First-principles data

Mg4RhPtGe2 (space group P-6m2) | r²SCAN (remark: metallic, and in good metals electrons carry most of the heat) | B/G: 1.66 | P-wave velocity VP: 5.26 km s⁻¹ | speed of sound (transverse waves): 3.04 km s⁻¹ | average speed of sound: 3.38 km s⁻¹ | Debye characteristic temperature: 388 K | theoretical minimum κL: 0.94 W/mK
SrPd4Sb2 (space group P4_2/mnm) | r²SCAN (remark: metallic, and in good metals electrons carry most of the heat) | B/G: 3.08 | P-wave velocity VP: 4.14 km s⁻¹ | speed of sound (transverse waves): 1.97 km s⁻¹ | average speed of sound: 2.22 km s⁻¹ | Debye characteristic temperature: 242 K | theoretical minimum κL: 0.61 W/mK
InNbO3 (space group R-3) | r²SCAN | B/G: 1.63 | P-wave velocity VP: 3.31 km s⁻¹ | speed of sound (transverse waves): 1.92 km s⁻¹ | average speed of sound: 2.13 km s⁻¹ | Debye characteristic temperature: 244 K | theoretical minimum κL: 0.59 W/mK
Y5Au (space group C2/m) | r²SCAN (remark: metallic, and in good metals electrons carry most of the heat) | B/G: 1.62 | P-wave velocity VP: 3.77 km s⁻¹ | speed of sound (transverse waves): 2.19 km s⁻¹ | average speed of sound: 2.43 km s⁻¹ | Debye characteristic temperature: 233 K | theoretical minimum κL: 0.47 W/mK
Ni6ZnAl (space group P4/mmm) | r²SCAN (remark: metallic, and in good metals electrons carry most of the heat) | B/G: 2.22 | P-wave velocity VP: 6.15 km s⁻¹ | speed of sound (transverse waves): 3.26 km s⁻¹ | average speed of sound: 3.65 km s⁻¹ | Debye characteristic temperature: 488 K | theoretical minimum κL: 1.4 W/mK
NbVF6 (space group P-1) | r²SCAN+U | B/G: 0.88 | P-wave velocity VP: 3.22 km s⁻¹ | speed of sound (transverse waves): 2.16 km s⁻¹ | average speed of sound: 2.36 km s⁻¹ | Debye characteristic temperature: 289 K | theoretical minimum κL: 0.71 W/mK
La6O8Se (space group R-3) | r²SCAN | B/G: 1.33 | P-wave velocity VP: 4.25 km s⁻¹ | speed of sound (transverse waves): 2.61 km s⁻¹ | average speed of sound: 2.88 km s⁻¹ | Debye characteristic temperature: 325 K | theoretical minimum κL: 0.76 W/mK
Rh2PdPt3 (space group P4/mmm) | r²SCAN (remark: metallic, and in good metals electrons carry most of the heat) | B/G: 2.59 | P-wave velocity VP: 4.70 km s⁻¹ | speed of sound (transverse waves): 2.37 km s⁻¹ | average speed of sound: 2.66 km s⁻¹ | Debye characteristic temperature: 323 K | theoretical minimum κL: 0.87 W/mK
WMnCo (space group Imma) | r²SCAN (remark: metallic, and in good metals electrons carry most of the heat) | B/G: 1.46 | P-wave velocity VP: 5.94 km s⁻¹ | speed of sound (transverse waves): 3.55 km s⁻¹ | average speed of sound: 3.93 km s⁻¹ | Debye characteristic temperature: 505 K | theoretical minimum κL: 1.3 W/mK
BaRh2P4 (space group I4/mmm) | r²SCAN (remark: metallic, and in good metals electrons carry most of the heat) | B/G: 2.08 | P-wave velocity VP: 5.79 km s⁻¹ | speed of sound (transverse waves): 3.14 km s⁻¹ | average speed of sound: 3.50 km s⁻¹ | Debye characteristic temperature: 391 K | theoretical minimum κL: 0.94 W/mK
CuMn2O4 (space group Imma) | r²SCAN+U | B/G: 2.79 | P-wave velocity VP: 6.72 km s⁻¹ | speed of sound (transverse waves): 3.31 km s⁻¹ | average speed of sound: 3.72 km s⁻¹ | Debye characteristic temperature: 505 K | theoretical minimum κL: 1.5 W/mK
LiNbO2 (space group R3m) | r²SCAN | B/G: 1.95 | P-wave velocity VP: 6.93 km s⁻¹ | speed of sound (transverse waves): 3.83 km s⁻¹ | average speed of sound: 4.26 km s⁻¹ | Debye characteristic temperature: 597 K | theoretical minimum κL: 1.8 W/mK
BaPd2Ga5 (space group Immm) | r²SCAN (remark: metallic, and in good metals electrons carry most of the heat) | B/G: 1.82 | P-wave velocity VP: 4.00 km s⁻¹ | speed of sound (transverse waves): 2.25 km s⁻¹ | average speed of sound: 2.50 km s⁻¹ | Debye characteristic temperature: 276 K | theoretical minimum κL: 0.65 W/mK
BaMnAgP (space group P4/nmm) | r²SCAN (remark: metallic, and in good metals electrons carry most of the heat) | B/G: 1.92 | P-wave velocity VP: 3.65 km s⁻¹ | speed of sound (transverse waves): 2.02 km s⁻¹ | average speed of sound: 2.25 km s⁻¹ | Debye characteristic temperature: 233 K | theoretical minimum κL: 0.52 W/mK
FeGeMoO6 (space group P42nm) | r²SCAN+U | B/G: 2.00 | P-wave velocity VP: 8.36 km s⁻¹ | speed of sound (transverse waves): 4.58 km s⁻¹ | average speed of sound: 5.10 km s⁻¹ | Debye characteristic temperature: 698 K | theoretical minimum κL: 2.1 W/mK
tavorite LiFe(SO4)F | r²SCAN+U | B/G: 2.30 | P-wave velocity VP: 5.45 km s⁻¹ | speed of sound (transverse waves): 2.86 km s⁻¹ | average speed of sound: 3.20 km s⁻¹ | Debye characteristic temperature: 423 K | theoretical minimum κL: 1.2 W/mK
SrGdCuSe3 (space group Pnma) | r²SCAN+rVV10 | B/G: 1.84 | P-wave velocity VP: 3.84 km s⁻¹ | speed of sound (transverse waves): 2.15 km s⁻¹ | average speed of sound: 2.40 km s⁻¹ | Debye characteristic temperature: 246 K | theoretical minimum κL: 0.54 W/mK
Ba4BiAsO (space group Cmcm) | r²SCAN+rVV10 | B/G: 1.85 | P-wave velocity VP: 3.40 km s⁻¹ | speed of sound (transverse waves): 1.90 km s⁻¹ | average speed of sound: 2.12 km s⁻¹ | Debye characteristic temperature: 193 K | theoretical minimum κL: 0.38 W/mK
Ba6Sn2P (space group P2_1/c) | r²SCAN | B/G: 1.86 | P-wave velocity VP: 2.57 km s⁻¹ | speed of sound (transverse waves): 1.44 km s⁻¹ | average speed of sound: 1.60 km s⁻¹ | Debye characteristic temperature: 132 K | theoretical minimum κL: 0.23 W/mK
spinel HgCr2Se4 | r²SCAN | B/G: 2.66 | P-wave velocity VP: 4.09 km s⁻¹ | speed of sound (transverse waves): 2.05 km s⁻¹ | average speed of sound: 2.29 km s⁻¹ | Debye characteristic temperature: 241 K | theoretical minimum κL: 0.57 W/mK [experiment: Debye temperature = 540 K (spinel, high temperature range)]
YbNiIn2 (space group Cmcm) | r²SCAN (remark: metallic, and in good metals electrons carry most of the heat) | B/G: 2.16 | P-wave velocity VP: 3.59 km s⁻¹ | speed of sound (transverse waves): 1.92 km s⁻¹ | average speed of sound: 2.15 km s⁻¹ | Debye characteristic temperature: 233 K | theoretical minimum κL: 0.55 W/mK
RuPtAg (space group P4/nmm) | r²SCAN (remark: metallic, and in good metals electrons carry most of the heat) | B/G: 2.30 | P-wave velocity VP: 4.68 km s⁻¹ | speed of sound (transverse waves): 2.45 km s⁻¹ | average speed of sound: 2.74 km s⁻¹ | Debye characteristic temperature: 330 K | theoretical minimum κL: 0.87 W/mK
IrPtBi4 (space group P2/m) | r²SCAN+rVV10 (remark: metallic, and in good metals electrons carry most of the heat) | B/G: 3.94 | P-wave velocity VP: 2.55 km s⁻¹ | speed of sound (transverse waves): 1.11 km s⁻¹ | average speed of sound: 1.25 km s⁻¹ | Debye characteristic temperature: 126 K | theoretical minimum κL: 0.30 W/mK
MnPdS2 (space group R-3m) | r²SCAN (remark: metallic, and in good metals electrons carry most of the heat) | B/G: 2.40 | P-wave velocity VP: 4.53 km s⁻¹ | speed of sound (transverse waves): 2.34 km s⁻¹ | average speed of sound: 2.62 km s⁻¹ | Debye characteristic temperature: 300 K | theoretical minimum κL: 0.75 W/mK